alpha-cristobalite SiO2 (101) surface carrying 4.9 × 10¹⁴ single silanols/cm², gain peak (mostly the symmetric C-H stretch of CH2 bonded to C and O) in the infrared difference spectrum (after less before, reacting groups only, field normal to the surface, 20 cm-1 line width) of the step O-H* + Hf(OEt)4 → O-Hf(OEt)3* + EtOH, 1.6 nm² cell | r²SCAN+rVV10 (remark: not checked against measurements; the product may have lower forms) | gain in integrated IR intensity per cell, taken as that of one line of matching height: 99 km/mol
β-Si3N4(10-10) with 4.5 NH2 and 4.5 NH per nm², gain peak (mostly the antisymmetric N-C stretch of CH3 bonded to N) in the infrared difference spectrum (after less before, reacting groups only, field normal to the surface, 20 cm-1 line width) of the step N-H* + Hf(NMe2)4 → N-Hf(NMe2)3* + HNMe2, 1.3 nm² cell | r²SCAN+rVV10 (remark: not checked against measurements; the product may have lower forms) | gain in integrated IR intensity per cell, taken as that of one line of matching height: 18 km/mol
bare Al(111), gain peak (mostly the antisymmetric deformation of CH3 bonded to N; the higher in wavenumber of 2 such) in the infrared difference spectrum (after less before, reacting groups only, field normal to the surface, 20 cm-1 line width) of the step SiMe3(NMe2) → SiMe3* + NMe2*, 1.1 nm² cell | r²SCAN+rVV10 (remark: not checked against measurements; the product may have lower forms) | gain in integrated IR intensity per cell, taken as that of one line of matching height: 2.4 km/mol
(110)-oriented silicon with hydrogen surface termination outside the reaction site, gain peak (mostly the Si-H stretch of SiH bonded to three Si; the higher in wavenumber of 2 such) in the infrared difference spectrum (after less before, reacting groups only, field normal to the surface, 20 cm-1 line width) of the step Ga(CH3)3(g) → Ga(CH3)2* + CH3* (at two bonded surface atoms (bare Si and bare Si)), 1.3 nm² cell | r²SCAN+rVV10 (remark: not checked against measurements; the product may have lower forms) | gain in integrated IR intensity per cell, taken as that of one line of matching height: 6.6 km/mol
H-terminated Ge(100)-(2×1) (one H per dimer atom), gain peak (mostly the N-C stretch of CH3 bonded to N; the higher in wavenumber of 2 such) in the infrared difference spectrum (after less before, reacting groups only, field normal to the surface, 20 cm-1 line width) of the step Ge-H* + Hf(NEtMe)4 → Ge-Hf(NEtMe)3* + HNEtMe, 1.3 nm² cell | r²SCAN+rVV10 (remark: not checked against measurements; the product may have lower forms) | gain in integrated IR intensity per cell, taken as that of one line of matching height: 12 km/mol
Ru(0001) with no preadsorbed species, gain peak (mostly the antisymmetric deformation of CH3 bonded to C) in the infrared difference spectrum (after less before, reacting groups only, field normal to the surface, 20 cm-1 line width) of the step ZnEt* → Zn* + Et* (earlier: ZnEt2 dissociates at its bond to Et), 1.0 nm² cell | r²SCAN+rVV10 (remark: not checked against measurements; the product may have lower forms) | gain in integrated IR intensity per cell, taken as that of one line of matching height: 2.1 km/mol